DFT results

tetragonal Ag₂SiTe₄Zn (I-42m) was studied in MACE-MPA-0 (machine-learned potential), where its K_0 equals 39 GPa.
Within PBEsol, tetragonal AgPtSi₂Sr (I-4m2) (remark: without LO-TO splitting) is found to have a highest phonon wavenumber at q = 0 (without LO–TO splitting) of 357 1/cm.
Within r²SCAN, tetragonal GeHf₂SiY₂ (P4mm) is found to have a density of 7.776 g/cm³, a mean distance to the closest neighbouring atom of 2.923 angstrom, a cell parameter a of 4.172 angstrom, a unit cell dimension c of 7.799 angstrom and a mean Hf-site bond distance (CN = 8) of 2.917 angstrom.
trigonal Cd₂OS (P3m1) (at 1.5 GPa) was studied in LDA, where its wavenumber of the lowest-lying optical phonon at the Brillouin zone centre (negative if imaginary) equals 32.49 1/cm.
Within PBEsol, orthorhombic GeRu₃Si₃Zr₂ (Amm2) (remark: without LO-TO splitting) is found to have a highest phonon wavenumber at q = 0 (without LO–TO splitting) of 414 1/cm.
Within r2SCAN+D3(BJ)-ATM, monoclinic Se₈Sn₂WZr (C2/m) is found to have an E_f of -0.6 eV per atom.
anti-La2O3-type trimagnesium dinitride was studied in PBEsol (remark: without LO-TO splitting), where its highest phonon wavenumber at q = 0 (without LO–TO splitting) equals 538 1/cm.
hexagonal B₆Hf₂Y (P6/mmm) (on the lattice of ScHf2B6) was studied in PBEsol, where its calculated bandgap energy equals 0.0 eV.